{"formula": "CdZnSeS", "sg": "R3m", "xc": "DD-RSH-CAM with spin-orbit coupling", "theoretical excess of the least direct gap over the band gap by DD-RSH-CAM [eV]": 0.00}
{"formula": "Al2O3: α-Al2O3 with 4 N added and 2 O removed, in charge state −2, structure 2a3b9c", "xc": "PBEsol", "energy from the start [eV]": -0.68}